DFT results

substitutional Ag at the Si site 2.1 Å below the Sc-terminated ScSi(010) surface, axes c < a < b by BEEF-vdW on rescaled rev-vdW-DF2 geometries (remark: the same calculation in rev-vdW-DF2 missed its lab check on pure metals) → formation energy of substitutional Ag on the Si site (referenced to the elemental solids) 1.78 eV, solute segregation energy (zero at the corresponding site 5.4 Å deep, negative where this site is more stable) -0.20 eV